DFT results

| formula | symmetry | system | theory | V0 (LDA) [Å³/atom] | E_f (LDA) [eV per atom] |
|---|---|---|---|---|---|
| Na₂Si(PO₄)₂ | P-3 | compare: mixture | LDA | 11.35 | -2.656 |